Q: What does r2SCAN with spin–orbit coupling give for conduction electrons in Bi3AsS6 (P21/m) (remark: The undoped crystal's own electrons and holes change the coefficient by 10 μV/K or more up to 10¹⁸ per cm³ at 600 K and up to 10¹⁹ at 900 K, and the second set's often at heavier doping and lower temperature too. Those values hang on the gap, and on giving electrons and holes the same relaxation time. r2SCAN usually makes a gap too narrow. HSE06 gives these bands a gap of 0.95 eV)?
A: The Seebeck coefficient at 300 K (doping 1e+18 per cm³) is -425 μV/K, the Seebeck coefficient at 300 K (doping 1e+19 per cm³) is -234 μV/K, the Seebeck coefficient at 300 K (doping 1e+20 per cm³) is -89 μV/K and the Seebeck coefficient at 300 K (doping 1e+21 per cm³) is -26 μV/K.

Q: What does HSE06 with spin–orbit coupling give for conduction electrons in K2GeAs2 (Ibam)?
A: The Seebeck coefficient at 300 K (doping 1e+18 per cm³) is -575 μV/K, the Seebeck coefficient at 300 K (doping 1e+19 per cm³) is -378 μV/K, the Seebeck coefficient at 300 K (doping 1e+20 per cm³) is -193 μV/K and the Seebeck coefficient at 300 K (doping 1e+21 per cm³) is -71 μV/K.